Computed values

r2SCAN+rVV10 gives NaPb2InCl6 (R3, #146) a n(Cl 3p) per atom summed over filled states of 5.5 and a DOS-weighted average of E − E_VBM over occupied Cl 3p states of -2.59 eV.
r2SCAN+U predicts that Mn3AsO8 (P63mc, #186) has a n(O 2p) per atom summed over filled states of 4.9 and a mean energy of the filled oxygen 2p states measured from the Fermi level of -4.59 eV.